Computed values

Within r²SCAN, OsRbF6 (R-3m) is found to have a mean atomic volume of 16.5 Å³/atom. Within r2SCAN+D3(BJ)-ATM, vanadium(IV) sulfide (VS2) (R3m) is found to have a mean atomic volume of 17.6 Å³/atom. PdPt5 (P2/m) was studied in PBEsol, where its mean atomic volume equals 14.9 Å³/atom. η-Mn3N2 (I4/mmm) (+3% biaxial strain in the (001) plane) was studied in r2SCAN+rVV10, where its mean atomic volume equals 11.0 Å³/atom.